Calculated properties

| Crystal | System | Theory | Remark | Result |
|---|---|---|---|---|
| N vacancy with added F near the HfO$_{2}$/GaN(0001) interface | 1.5 Å from the HfO$_{2}$/Ga-face GaN(0001) interface (interface 1), on the GaN side | HSE06 | one site in one model | total spin magnetic moment (q = +1) 1 μ_B; shortest bond distance from the F atom, to a neighbouring Ga, charge state +1 1.928 angstrom; intrinsic atomic orbital (IAO) partial charge of F in charge state +1 -0.44 e; maximum Hirshfeld spin moment on a single atom (Ga), charge state +1 0.41 μ_B |
| O vacancy decorated with 2 H near the interface of Al$_{2}$O$_{3}$ on an As-terminated In$_{0.5}$Ga$_{0.5}$As(001) substrate | a-Al$_{2}$O$_{3}$ region, 1.0 Å from interface 1 (top face of As-terminated In$_{0.5}$Ga$_{0.5}$As(001) facing Al$_{2}$O$_{3}$) | HSE06 | one site in one model | total spin magnetic moment (q = -1) 1 μ_B; maximum Hirshfeld spin moment on a single atom (As), charge state -1 0.65 μ_B |
| N-vacancy defect near the interface of an amorphous Al$_{2}$O$_{3}$ film on amorphous Si$_{3}$N$_{4}$ | a-Si$_{3}$N$_{4}$ side, 5.2 Å from interface 2, site with 3 Si nearest neighbors | HSE06 | one site in one model; the defect moves or rebonds away from this site; its rebonding leaves an atom further out short of a bond | total spin magnetic moment (q = +3) 0.00 μ_B; R$_{min}$(Si-Si) across the vacancy (charge +3) 2.81 angstrom |
| a Ge dangling bond (backed by two O and one Ge) with P in place of the Ge near the interface of GeO2 on Ge(001) (model 2) | 1.2 Å into the amorphous GeO2 from interface 1 | HSE06 | one site in one model | total spin magnetic moment (q = 0) 0.00 μ_B; shortest bond distance from the P atom, to a neighbouring O, charge state 0 1.595 angstrom; intrinsic atomic orbital (IAO) partial charge of P in charge state 0 0.95 e |
| near-interface V_Si under pseudomorphic Ge on the (001) face of Si | 3.4 Å on the Si side of interface 1, site bonded to 4 Si atoms | HSE06 | one site in one model; the defect moves or rebonds away from this site | total spin magnetic moment (q = -1) 1 μ_B; R$_{min}$(Si-Si) across the vacancy (charge -1) 2.43 angstrom; maximum Hirshfeld spin moment on a single atom (Si), charge state -1 0.39 μ_B |
| near-interface V_O–H defect in the m-HfO$_{2}$(001)/a-SiO$_{2}$ stack | 0.5 Å from interface 2 in m-HfO$_{2}$ | HSE06 | one site in one model | total spin magnetic moment (q = -1) 0.00 μ_B; shortest bond distance from the H atom, to a neighbouring Hf, charge state -1 1.977 angstrom; intrinsic atomic orbital (IAO) partial charge of H in charge state -1 -0.32 e |
| N_Si near the SiO$_{2}$/Si(001) interface | 8.9 Å on the Si side of interface 1, site bonded to 4 Si atoms | HSE06 | one site in one model | total spin magnetic moment (q = 0) 1 μ_B; shortest bond distance from the N atom, to a neighbouring Si, charge state 0 1.829 angstrom; intrinsic atomic orbital (IAO) partial charge of N in charge state 0 -0.96 e; maximum Hirshfeld spin moment on a single atom (Si), charge state 0 0.48 μ_B |
| P_Si + H near the HfO$_{2}$/Si(001) interface | at a depth of 0.4 Å in Si, measured from interface 1 between its upper (001) face and HfO$_{2}$ | HSE06 | one site in one model; the passivant doesn't stay bonded at the defect | total spin magnetic moment (q = -1) 1 μ_B; maximum Hirshfeld spin moment on a single atom (P), charge state -1 0.51 μ_B |
| nitrogen vacancy near the Al$_{2}$SiO$_{5}$/GaN(0001) interface | d = 0.8 Å from interface 2 into GaN, (000-1) N-face of GaN abutting Al$_{2}$SiO$_{5}$, NN: 3 Ga + 1 Si | HSE06 | one site in one model | total spin magnetic moment (q = +2) 1 μ_B; R$_{min}$(Ga-Ga) across the vacancy (charge +2) 3.30 angstrom; maximum Hirshfeld spin moment on a single atom (Ga), charge state +2 0.24 μ_B |
| defect complex of C_O and H near the interface of amorphous Al$_{2}$O$_{3}$ on amorphous InGaZnO$_{4}$ | 0.1 Å deep in a-InGaZnO$_{4}$, measured from interface 2 | HSE06 | one site in one model; the passivant doesn't stay bonded at the defect | total spin magnetic moment (q = +7) 0.00 μ_B |
| one Br atom on free-standing graphene with a divacancy whose 4 rim atoms are replaced by O | at the transition state for passing through | HSE06-D3(BJ) on r2SCAN+rVV10 geometries | bonds of the sheet break open | total spin magnetic moment 1 μ_B |
| complex of F_S and an adjacent in-plane V_S in a free-standing 2H-phase WS$_{2}$ monolayer | - | HSE06 | such sites, shapes and spins missed their lab check | total spin moment, charge state -1 0.0 μ_B; distance from F to the nearest W atom, charge state q = -1 2.15 angstrom; q$_{Bader}$(F), charge state -1 -0.76 e |